DFT results

Within r2SCAN+rVV10 shifted to the HSE06 gap, C15H10Br4N2 [P-1] is found to have an optical absorption edge at 1 μm⁻¹ (direct transitions only) of 3.42 eV, a calculated blueshift of the absorption onset from the bandgap of 0.09 eV, an optical absorption edge at 10 μm⁻¹ (direct transitions only) of 4.25 eV, a direct optical absorption coefficient α at λ = 589 nm of 0.00 per μm and an ideal solar cell efficiency η (thickness L = 0.5 μm, direct absorption) of 1.0 %.
Ga2Pd8Te [Immm] was studied in r2SCAN meta-GGA, where its main component V_zz of the EFG tensor at Ga equals 2.23 ×10²¹ V/m², its η of the EFG at Ga equals 0.46, its magnitude of C_Q(Ga) equals 9.22 MHz, its highest-frequency Ga NQR line equals 4.77 MHz, its main component V_zz of the EFG tensor at Te equals 3.82 ×10²¹ V/m² and its η of the EFG at Te equals 0.35.
SrH4P2O6 [P-1] was studied in r2SCAN+rVV10, where its occupation n_1s per H atom equals 0.7, its VBM-referenced center of mass of the occupied H 1s partial DOS equals -4.41 eV, its occupation n_3p per P atom equals 1.5, its VBM-referenced center of mass of the occupied P 3p partial DOS equals -4.90 eV, its occupation n_2p per O atom equals 5.0 and its VBM-referenced center of mass of the occupied O 2p partial DOS equals -2.24 eV.
Within r2SCAN meta-GGA, Eu6TeO12 [R-3] is found to have an elastic stiffness C15 of -1.2 GPa.